Calculated properties

We ran r2SCAN+rVV10 on a single Ag adatom at a B step (with a triangular microfacet) of Ag(111) and found that its distance to the nearest Ag atom (at the step's foot) is 2.72 Å, its Bader charge (at the step's foot) is -0.01 e and its magnitude of its Hirshfeld spin moment (at the step's foot) is 0.00 μB.